DFT results

Formula & Space group & Case & Theory & Ionization potential (IP) [eV] \\
\hline
Mg2C(111) surface & Fm-3m & 12.5 Å slab & BEEF-vdW & 3.18 \\
MgCuAs & - & (11-20) film, about 8 Å thick (on the ordered crystal's own axes), with Hg for the outermost Mg & PBEsol & 4.74 \\
MgAcReO6(11-20) surface & P312 & 5.2 Å slab & PBEsol & 6.25 \\
MgZn2S3(100) surface & Cmc21 & 11.6 Å slab & HISS & 7.59 \\
ZnSiO3 & Pnma & (001) surface, 9.6 Å film & HSE06 & 7.84 \\
LiCrBr4 & - & neutral Cr vacancy in a sheet, 36-atom cell & LDA & 6.54 \\
LiO(001) surface & Pnma & 6.2 Å slab & PBEsol & 3.80 \\
LiVSi2O6 pyroxene(001) surface & - & 7.4 Å slab & HSE06 & 6.39 \\